La- and Ta-codoped o-ZrO2 (Pca2₁), La at 3.12% and Ta at 3.12% of the cation sublattice, fully relaxed, single Zr30LaTaO64 SQS; DFT (r2SCAN) (remark: not checked against measurements); mean high-frequency relative permittivity 5.04
tetragonal (P42/nmc) HfO2 with Si on 6.25% of the cation sites, clamped to the polar phase's (001) plane at -2% biaxial strain, in its own lowest orientation, one quasi-random Hf30Si2O64 cell; r2SCAN+rVV10 (remark: not checked against measurements; the tetragonal cell is distorted, and is tetragonal only on average); mean high-frequency relative permittivity 4.60